crystal  symmetry  functional  result
As2 Co1 Ti3 Zr3  #189  r2SCAN  bulk modulus 143 GPa
TiPd3Zn  C2/c  r2SCAN  field gradient Vzz (Ti) 1.20 ×10²¹ V/m²; field gradient's asymmetry (Ti) 0.97; quadrupole coupling size (Ti) 7.15 MHz; highest NQR line (Ti) 1.38 MHz; field gradient Vzz (Zn) -2.32 ×10²¹ V/m²; field gradient's asymmetry (Zn) 0.63
CaHfWO6  P-31c  r2SCAN  gap slope with pressure 10.2 meV/GPa; theoretical gap slope with log volume -0.96 eV; theoretical least direct gap slope with log volume -0.39 eV; hydrostatic bulk modulus 94.7 GPa
Ca1 La1 Pd4 Sn2  #187  r2SCAN  elastic constant (C11) 153 GPa; elastic constant (C12) 75.0 GPa; elastic constant (C13) 46.4 GPa; elastic constant (C33) 84.9 GPa; elastic constant (C44) 29.0 GPa